Within harmonic transition-state theory on rev-vdW-DF2, the reaction step from Al(CH3)3I* and MoO2I* to Al(CH3)2I* and MoO2(CH3)I* on the Mo(110) facet (remark: this method missed its lab check on barriers; an adsorbate has partly split; a pose with a barely broken bond is lower; a bond is so stretched that an adsorbate may be little more than its pieces; close to its periodic image, so may depend on the cell's size; the path may rise further; the barrier may be far too high, as the path may not begin at the reactant's lowest pose; only an estimate, as no saddle converged; a reactant or product has no intact minimum) is found to have a log10 of the forward rate constant in s⁻¹ at 200 °C, per site at unit coverages of 8.5, a log10 of the forward rate constant in s⁻¹ at 300 °C, per site at unit coverages of 9.1 and a log10 of the forward rate constant in s⁻¹ at 400 °C, per site at unit coverages of 9.4.
Within harmonic transition-state theory on r²SCAN+rVV10//rev-vdW-DF2, the reaction RuCp2* → Ru(cyclo[CCHCHCHCH])(Cp)* + H* on Ru(0001) precovered with 5.0 O per nm² (1.59 nm² cell) (remark: the same calculation in rev-vdW-DF2 missed its lab check on clean surfaces' barriers; may be too fast, as any rise to the separated fragments isn't counted) is found to have a 200 °C forward rate constant, log10(k/s⁻¹) of 10.7, a 300 °C forward rate constant, log10(k/s⁻¹) of 11.0 and a 400 °C forward rate constant, log10(k/s⁻¹) of 11.3.